Computed values

formula & space group & functional & formation enthalpy [eV per atom] \\
\hline
monoclinic Zr₈C₆Sb₅ & P2/m, No. 10 & DFT-r2SCAN & -0.76 \\
tetragonal Ti₂OsPd₂ intermetallic & I4/mmm, No. 139 & DFT-r2SCAN & -0.69 \\
monoclinic copper molybdenum oxide (Cu₂MoO₅) & C2/m, No. 12 & DFT-HSE06 & -1.32 \\
tetragonal cadmium beryllium tin sulfide (Cd₁₆Be₃SnS₂₀) & I4̄, No. 82 & r2SCANh & -0.83 \\